DFT results

| Formula | Method | Remark | Fermi level position at room temperature [eV] | log₁₀(solubility/cm⁻³) | Supersaturation (μ − μ_sat) [eV] |
|---|---|---|---|---|---|
| ZnO doped to 10^20 cm⁻³ with lithium, grown at 1300 °C in 10^−0.3 bar of hydrogen with the anion chemical potential a fraction 1 of the way from the anion-poor to the anion-rich limit, and subsequently annealed at 430 °C | HSE (33% exact exchange) defect energies in mass-action equations | hydrogen from H2 or its compound with the anion, whichever gives it the lower chemical potential | 0.538 | 20.74 | -0.139 |